Computed values

Compound  System  Theory  Remark  avg. ICOHP (W–W back bonds, intact), before modification, surface W binding 1 added H [eV]  Average back-bond ICOHP to W after surface modification (unbroken bonds, surface W with 1 added H) [eV]
initially bare W(110), after adsorbing 3.5 H per nm²  0.85 nm² cell  r2SCAN+rVV10  from a provisional projection  -2.60  -2.51